Simulation summary

amorphous SiO2 bearing 4.1 OH groups per square nanometer, Cl atom (bonded to In; one of 2 alike) of intact adsorbed InCl3, surface coverage 0.69 nm⁻² by r2SCAN on r2SCAN+rVV10 geometries (remark: one small patch, and a learned potential made the glass; the surface is metastable, as it has a lower form) → Bader charge of Cl (ground state) -0.55 e, Bader charge of Cl (with the core hole, counting its charge) 0.14 e, adsorbate's gain of Bader electrons with the core hole (which overstates the charge transfer) 0.08
ligand redistribution SiHCl3(g) + BCl3(g) → SiCl4(g) + BHCl2(g) by PW6B95-D3(BJ)//ωB97X-D3(BJ) (remark: not checked against measurements) → reaction enthalpy at 298 K -13.2 kJ/mol
ruthenium in P6_3/mmc, #194, (0001)[1-100] shear at a constant hydrostatic pressure of 8 GPa, other stress components relaxed, stress and strain relative to the hydrostatic state by RPBE → true shear stress (at 1.4% shear strain) 2.70 GPa, true shear stress (at 3.5% shear strain) 6.67 GPa, true shear stress (at 7% shear strain) 12.6 GPa, true shear stress (at 10.5% shear strain) 16.4 GPa, true shear stress (at 12.2% shear strain) 17.3 GPa, true shear stress (at 14% shear strain) 16.9 GPa
Al(NMe2)3 adsorbed on bare RuAl(110), molecular adsorption, coverage 1.00 nm⁻² by vdW-DF2 → shortest bond from adsorbate Al to surface Ru 2.75 Å